Calculations on Ca3Gd2In2Sb6 [Pbam] with PBE+U yield an E_form of -0.76 eV atom⁻¹.
With PBE, we obtain for hexagonal CuNi2Co [P-6m2, no. 187] an E_form of 0.02 eV atom⁻¹.
With r²SCAN, we obtain for monoclinic NiPdPt2Si4 [Pm, no. 6] (remark: doubtful: it includes the strain energy of another functional's geometry) an E_form of -0.60 eV atom⁻¹.
Calculations on trigonal Nb5HfC3Ge3 [P3m1, no. 156] with PBEsol yield an E_form of 0.17 eV atom⁻¹.